Calculated properties

HSE06+BSE predicts that GeH3Cl in Cmc21 (under an applied pressure of 1 GPa) has a binding energy of the lowest direct exciton of 1.131 eV, an energy of the lowest bright exciton of 5.050 eV and a refractive index at 589 nm with excitons of 1.879. DFT-LDA gives VHf2S2Se4 in P-3m1 (-0.8% axial strain in the [0001] direction) a density of states within about 0.2 eV of the Fermi level of 0.272 states/eV per atom, a spin polarisation near the Fermi level of 64.26 % and a largest spin moment on one atom of 1.132 μB.